{"compound": "silanol-terminated SiO₂(101) in the α-cristobalite structure, α_OH = 4.9 OH/nm² (single silanols only)", "system": "reaction O-Ni(C5H5)* + H2 → O-NiH* + CpH (co-reactant's ligand exchange; following O-H* + NiCp2 → O-Ni(C5H5)* + CpH; the grafted Ni is bonded to one O of the surface), A = 1.63 nm² per surface cell", "method": "r²SCAN+rVV10", "Bader charge of the reacting Ni atom at the transition state [e]": 0.75}